Computed values

Compound	Symmetry	Functional	Remark	Result
NaLiF$_{2}$	I4$_{1}$/amd, #141	HSE06	-	calculated bandgap energy 9.6 eV
Sc$_{2}$SbS	R$\bar{3}$m, #166	PBE	-	ΔH$_{f}$ -1.4 eV atom⁻¹
TiRuRhGe	F$\bar{4}$3m, #216	r2SCAN	the magnetic order is undecided	maximum local magnetic moment 0.46 Bohr magnetons; magnetisation μ$_{0M}$ 0.21 T; Fermi-level spin polarization magnitude 98 %; min(E$_{non}$-FM) − E$_{FM}$ 5 meV per magnetic atom
EuIrC$_{2}$	Amm2, #38	r2SCAN	-	volume per atom 15 Å3/atom
Cs2Co2O5	R3m	r²SCAN+U	-	mass density 4.01 g cm⁻³; E$_{hull}$ (compound itself excluded from the hull) 111 meV per atom
Na3Ru4O12	R-3m	r2SCAN	-	mass density 4.30 g cm⁻³; E$_{hull}$ (compound itself excluded from the hull) 68 meV per atom; energy of cohesion 4.52 eV atom⁻¹; DOS at the Fermi level 0.07 per eV per atom
Ta$_{2}$IrB$_{6}$	P$\bar{6}$m2, #187	PBE	-	magnetic moment per atom 0.0 μ_B/atom
CsCl-type LaHg	-	PBE	-	ΔH$_{f}$ -0.5 eV atom⁻¹